Q: What does r2SCAN+rVV10 give for the reaction O-SiH2Me* + O3 → O-SiHMe(OOOH)* (oxidant's insertion; following O-H* + SiH3Me → O-SiH2Me* + H2; the grafted Si is bonded to one O of the surface) on α-cristobalite SiO2(101) with 4.9 single silanols per nm² (1.63 nm² cell)?
A: The Bader charge of the reacting Si atom at the transition state is 2.89 e and the Bader charge of the reacting H atom at the transition state is -0.34 e.